Computed values

Be4ZrTi (Immm) (+1% biaxial strain in the (001) plane) was studied in PET-MAD-S 1.6 (machine-learned potential) (remark: without LO-TO splitting), where its highest Γ-point phonon frequency equals 607 1/cm. SnHfSi2O8 (C2/m) was studied in PET-OMAD-S (machine-learned potential), where its Hill shear modulus equals 130.2 GPa, its Hill Young's modulus EH equals 331.6 GPa, its Poisson's ratio (Voigt–Reuss–Hill average) equals 0.273, its vL (polycrystal) equals 7.921 km s⁻¹, its transverse sound velocity vt of the polycrystalline aggregate equals 4.425 km s⁻¹ and its elastic Debye temperature θD equals 680.4 K. Within r2SCAN meta-GGA, A15 niobium-germanium (+0.75% uniaxial strain along [110]) (remark: doubtful) is found to have an energy difference ΔE with respect to the unstrained lattice of -0.739 meV atom⁻¹. ordered Sn0.25Ge0.625Si0.125 (P3m1) was studied in optPBE-vdW (remark: without LO-TO splitting), where its highest Γ-point phonon frequency equals 356 1/cm.